Computed values

A neutral Zr vacancy in ZrNb2C3 [Immm] (30-atom cell) was studied in r²SCAN+SOC, where its electronic DOS in a window of about ±0.4 eV centered on the Fermi energy equals 0.266 states/eV per atom. Within r²SCAN+SOC, a neutral Ti vacancy (site 3 of 3) in Ti3Ta2NbRu6 [I4mm] (24-atom cell, from the pure elements) is found to have a formation enthalpy of 1.92 eV. The Rb_Ba defect in Ruddlesden-Popper Ba2SnO4 [#139] (sublattice concentration 1/10) was studied in mBEEF, where its total magnetization of the cell equals 1 μB and its largest single-site spin moment (m_max) equals 0.110 μB. A thin film exposing the (10-11) face of Co2PdNi2 (approximately 9 Å thick, indexed in the ordered unit cell, with Cu on the outermost Pd sites) was studied in DFT-PBEsol, where its calculated band gap equals 0.00 eV.